Simulation summary

With r2SCAN, we obtain for Al₅O₃N₃ (#25) (evaluated at temperature T = 600 K) an intragranular κ_lat along the a axis (grain size 100 nm) of 38 W/mK, a lattice thermal conductivity κL of an individual 100 nm crystallite along the b axis of 9.3 W/mK and a lattice contribution to the thermal conductivity along c within one grain of size 100 nm of 16 W/mK.
With r2SCAN+rVV10, we obtain for Cd₃AsI₂Br (#6) (evaluated at temperature T = 300 K) an intragranular κ_lat along the a axis (grain size 100 nm) of 0.35 W/mK, a lattice thermal conductivity κL of an individual 100 nm crystallite along the b axis of 0.48 W/mK and a lattice contribution to the thermal conductivity along c within one grain of size 100 nm of 0.26 W/mK.
Calculations on K₂AuP (#63) (evaluated at temperature T = 300 K) with r2SCAN+rVV10 yield an intragranular κ_lat along the a axis (grain size 100 nm) of 1.3 W/mK, a lattice thermal conductivity κL of an individual 100 nm crystallite along the b axis of 0.99 W/mK and a lattice contribution to the thermal conductivity along c within one grain of size 100 nm of 1.2 W/mK.
Calculations on Hf₂Pd₂GaSb (#122) (evaluated at temperature T = 300 K) with r2SCAN yield an intragranular κ_lat along the a axis (grain size 100 nm) of 5.3 W/mK, a lattice thermal conductivity κL of an individual 100 nm crystallite along the b axis of 5.3 W/mK and a lattice contribution to the thermal conductivity along c within one grain of size 100 nm of 4.7 W/mK.
With r2SCAN, we obtain for Ho₃GaO₆ (#36) (evaluated at temperature T = 300 K) an intragranular κ_lat along the a axis (grain size 100 nm) of 3.3 W/mK, a lattice thermal conductivity κL of an individual 100 nm crystallite along the b axis of 3.0 W/mK and a lattice contribution to the thermal conductivity along c within one grain of size 100 nm of 4.4 W/mK.
With r2SCAN, we obtain for YNbO₄ (#13) (evaluated at temperature T = 300 K) an intragranular κ_lat along the a axis (grain size 100 nm) of 5.0 W/mK, a lattice thermal conductivity κL of an individual 100 nm crystallite along the b axis of 4.2 W/mK and a lattice contribution to the thermal conductivity along c within one grain of size 100 nm of 5.5 W/mK.
With r2SCAN, we obtain for ZnPdF₆ (#148) (evaluated at temperature T = 600 K) an intragranular κ_lat along the a axis (grain size 100 nm) of 2.6 W/mK, a lattice thermal conductivity κL of an individual 100 nm crystallite along the b axis of 2.6 W/mK and a lattice contribution to the thermal conductivity along c within one grain of size 100 nm of 3.6 W/mK.
Calculations on alpha-CuAlCl₄ (evaluated at temperature T = 300 K) with r2SCAN yield an intragranular κ_lat along the a axis (grain size 100 nm) of 0.43 W/mK, a lattice thermal conductivity κL of an individual 100 nm crystallite along the b axis of 0.43 W/mK and a lattice contribution to the thermal conductivity along c within one grain of size 100 nm of 0.63 W/mK.
Calculations on KMoO2(AsO4) (Pnma) (at 300 K) with r2SCAN yield an intragranular κ_lat along the a axis (grain size 100 nm) of 1.3 W/mK, a lattice thermal conductivity κL of an individual 100 nm crystallite along the b axis of 2.4 W/mK and a lattice contribution to the thermal conductivity along c within one grain of size 100 nm of 0.89 W/mK.
Calculations on Ca2GeO4 (Fddd) (at 600 K) with r2SCAN yield an intragranular κ_lat along the a axis (grain size 100 nm) of 2.8 W/mK, a lattice thermal conductivity κL of an individual 100 nm crystallite along the b axis of 3.2 W/mK and a lattice contribution to the thermal conductivity along c within one grain of size 100 nm of 3.3 W/mK.
With r2SCAN+U, we obtain for O3-LiCrO₂ (evaluated at temperature T = 300 K) an intragranular κ_lat along the a axis (grain size 100 nm) of 16 W/mK, a lattice thermal conductivity κL of an individual 100 nm crystallite along the b axis of 16 W/mK and a lattice contribution to the thermal conductivity along c within one grain of size 100 nm of 4.3 W/mK.
With r2SCAN+rVV10, we obtain for Sb2AsSe2 (C2/m) (at 600 K) an intragranular κ_lat along the a axis (grain size 100 nm) of 0.33 W/mK, a lattice thermal conductivity κL of an individual 100 nm crystallite along the b axis of 1.5 W/mK and a lattice contribution to the thermal conductivity along c within one grain of size 100 nm of 0.42 W/mK.
Calculations on MgZnMnO₄ (#74) (evaluated at temperature T = 600 K) with r2SCAN+U yield an intragranular κ_lat along the a axis (grain size 100 nm) of 7.0 W/mK, a lattice thermal conductivity κL of an individual 100 nm crystallite along the b axis of 5.5 W/mK and a lattice contribution to the thermal conductivity along c within one grain of size 100 nm of 5.5 W/mK.
With r2SCAN+U, we obtain for Ba3MnSn2O9 (P-3m1) (at 600 K) an intragranular κ_lat along the a axis (grain size 100 nm) of 2.8 W/mK, a lattice thermal conductivity κL of an individual 100 nm crystallite along the b axis of 2.8 W/mK and a lattice contribution to the thermal conductivity along c within one grain of size 100 nm of 2.7 W/mK.
Calculations on Sc₃RhO₆ (#148) (evaluated at temperature T = 300 K) with r2SCAN yield an intragranular κ_lat along the a axis (grain size 100 nm) of 9.4 W/mK, a lattice thermal conductivity κL of an individual 100 nm crystallite along the b axis of 9.4 W/mK and a lattice contribution to the thermal conductivity along c within one grain of size 100 nm of 8.2 W/mK.
Calculations on GdCuS2 (P21/c) (at 300 K) with r2SCAN yield an intragranular κ_lat along the a axis (grain size 100 nm) of 1.1 W/mK, a lattice thermal conductivity κL of an individual 100 nm crystallite along the b axis of 1.5 W/mK and a lattice contribution to the thermal conductivity along c within one grain of size 100 nm of 1.4 W/mK.
Calculations on CaI₂ (#164) (evaluated at temperature T = 300 K) with r2SCAN+rVV10 yield an intragranular κ_lat along the a axis (grain size 100 nm) of 2.4 W/mK, a lattice thermal conductivity κL of an individual 100 nm crystallite along the b axis of 2.4 W/mK and a lattice contribution to the thermal conductivity along c within one grain of size 100 nm of 0.52 W/mK.
With r2SCAN+U, we obtain for Cu₂FeF₆ (#14) (evaluated at temperature T = 300 K) an intragranular κ_lat along the a axis (grain size 100 nm) of 2.3 W/mK, a lattice thermal conductivity κL of an individual 100 nm crystallite along the b axis of 1.9 W/mK and a lattice contribution to the thermal conductivity along c within one grain of size 100 nm of 3.3 W/mK.
With r2SCAN+rVV10, we obtain for Sr₅CaTe₆ (#12) (evaluated at temperature T = 600 K) an intragranular κ_lat along the a axis (grain size 100 nm) of 2.6 W/mK, a lattice thermal conductivity κL of an individual 100 nm crystallite along the b axis of 2.4 W/mK and a lattice contribution to the thermal conductivity along c within one grain of size 100 nm of 2.6 W/mK.
Calculations on SrAlON (#29) (evaluated at temperature T = 600 K) with r2SCAN yield an intragranular κ_lat along the a axis (grain size 100 nm) of 2.0 W/mK, a lattice thermal conductivity κL of an individual 100 nm crystallite along the b axis of 1.4 W/mK and a lattice contribution to the thermal conductivity along c within one grain of size 100 nm of 2.5 W/mK.
Calculations on Ca₂SnS₄ (#65) (evaluated at temperature T = 600 K) with r2SCAN+rVV10 yield an intragranular κ_lat along the a axis (grain size 100 nm) of 2.0 W/mK, a lattice thermal conductivity κL of an individual 100 nm crystallite along the b axis of 1.8 W/mK and a lattice contribution to the thermal conductivity along c within one grain of size 100 nm of 3.4 W/mK.
Calculations on inverse trirutile Cr₂TeO₆ (evaluated at temperature T = 600 K) with r2SCAN+U yield an intragranular κ_lat along the a axis (grain size 100 nm) of 11 W/mK, a lattice thermal conductivity κL of an individual 100 nm crystallite along the b axis of 11 W/mK and a lattice contribution to the thermal conductivity along c within one grain of size 100 nm of 13 W/mK.
Calculations on TlGdSe2 (R-3m) (at 300 K) with r2SCAN+rVV10 yield an intragranular κ_lat along the a axis (grain size 100 nm) of 1.4 W/mK, a lattice thermal conductivity κL of an individual 100 nm crystallite along the b axis of 1.4 W/mK and a lattice contribution to the thermal conductivity along c within one grain of size 100 nm of 0.81 W/mK.
With r2SCAN, we obtain for Nd4Si2O7Se3 (I41/amd) (at 300 K) an intragranular κ_lat along the a axis (grain size 100 nm) of 1.2 W/mK, a lattice thermal conductivity κL of an individual 100 nm crystallite along the b axis of 1.2 W/mK and a lattice contribution to the thermal conductivity along c within one grain of size 100 nm of 0.95 W/mK.